DFT results

| Formula | Case | Functional | Shortest W-Ru distance from the solute [Å] | Shortest W-Al distance from the solute [Å] | Bader charge of the W solute [e] | Voronoi volume of the W solute [Å³] |
|---|---|---|---|---|---|---|
| W substituting for Ru at the Σ9 (221)[1-10] symmetric tilt grain boundary in CsCl-type RuAl | most stable site, one solute atom per 0.80 nm² | r2SCAN | 2.49 | 2.64 | 0.00 | 14.8 |